Simulation summary

## TaTiHf2Nb2Si4 (space group P2/m)
HSE03 results
average DOS within approximately ±0.4 eV of the Fermi level: 0.295 states/eV per atom
E_mix (ref. TaTiNb4Si4 and TaTiHf4Si4, both P4/m): -5.330 meV per atom

## TiMo5Al2C4 (titanium molybdenum aluminum carbide) (space group P3m1)
optB88-vdW results
average DOS within approximately ±0.4 eV of the Fermi level: 0.666 states/eV per atom